Simulation summary

Calculations on monoclinic CdLi₂SiSe₃Te (space group No. 8) with PBEsol yield a static dielectric constant ε_0 of 9.